Computed values

CH3CH2CH2C adsorbed on Al-terminated Al3Ti(110)
functional: r²SCAN+rVV10//rev-vdW-DF2
remark: the same calculation in rev-vdW-DF2 missed its lab check
formation energy referenced to gas-phase CH4 and H2: 3.46 eV

RhCp(CO)2 adsorbed on Si-terminated MnP-type RhSi(011) (axes b < a < c)
functional: rev-vdW-DF2
remark: this method missed its lab check; some starts fell apart, so it may be short-lived
adsorption energy ΔE_ads (exothermic negative): -1.97 eV
reaction energy to form it from solid rhodium and gaseous CH4, H2O and H2: 8.19 eV

acetylacetone (enol) adsorbed on fluorinated α-Al2O3(0001), with 15.3 bridging F per nm², non-dissociative adsorption, θ = 0.73 nm⁻²
functional: r²SCAN+rVV10
remark: not checked against measurements
adsorbate binding energy E_b (more negative = stronger binding): -0.48 eV

CsAgCl3 [I4/mmm], r2SCAN structure
functional: LAK
remark: without dispersion, so weakly bound layers or chains may lie too far apart
specific Sharvin conductance, (001) plane: 0.0593 ×10¹⁵ S/m²
specific Sharvin conductance, (100) plane: 0.127 ×10¹⁵ S/m²
specific Sharvin conductance, (110) plane: 0.121 ×10¹⁵ S/m²
specific Sharvin conductance, (101) plane: 0.117 ×10¹⁵ S/m²
specific Sharvin conductance, (111) plane: 0.119 ×10¹⁵ S/m²

RP-structured Sr5Ti4O13, (001) film clamped to the lattice of SrVO3, space group Ccce
functional: DFT (LDA)
remark: not checked against measurements
strain energy relative to the unstrained cell: 191.2 meV per formula unit
average in-plane stress (tensile positive): -6.2 GPa
epitaxial strain (biaxial, positive if tensile): -1.86 %

amorphous InGaZnO4 of low density (5.24 g/cm³), O atom (bonded to 2 In, 1 Ga and 1 Zn; 2.90 Å from the defect) at an O vacancy holding two H (charge 0; as two H on metals; the missing O was bonded to 2 Ga and 2 Zn; nearest metals Ga at 1.8 Å, Zn at 2.1 Å, Ga at 2.7 Å, Zn at 2.7 Å and Zn at 3.6 Å)
functional: LAK on r²SCAN geometries
remark: such values missed their lab check; a learned potential made the glass; includes a lasting rearrangement of the glass
C_Q (e²qQ/h) of ¹⁷O: -2.22 MHz

Si-I, Cl_i defect, defect charge +1, concentration 1e20 cm⁻³, carrier-phonon scattering not included
functional: HSE06 (partly with r²SCAN force constants) + T-matrix and Boltzmann transport
remark: the same calculation in r2SCAN missed its lab check on dopants that give free carriers; from a small supercell, whose images affect the defect strongly; rough, as an atom is too loosely held to be harmonic
average inverse relaxation time for phonon-defect scattering at 1 THz: 0.098 ns⁻¹
average inverse relaxation time for phonon-defect scattering at 1.5 THz: 67 ns⁻¹
average inverse relaxation time for phonon-defect scattering at 2 THz: 1.4 ns⁻¹
average inverse relaxation time for phonon-defect scattering at 3 THz: 25 ns⁻¹
average inverse relaxation time for phonon-defect scattering at 4 THz: 89 ns⁻¹
average inverse relaxation time for phonon-defect scattering at 6 THz: 75 ns⁻¹

clean m-ZrO2(-111), etch step NF3(g) → 2 F (each on 1 Zr) + F (on 2 Zr) + N (on 1 O), which forms NO, where the NO is held as a cation (NF3 breaking its N-F bond), A = 1.33 nm² per surface cell
functional: r²SCAN+rVV10
transition-state Bader charge of the reacting Zr atom: 2.65 e
transition-state Bader charge of the reacting O atom: -1.17 e
transition-state Bader charge of the reacting N atom: 0.87 e
transition-state Bader charge of the reacting F atom: -0.48 e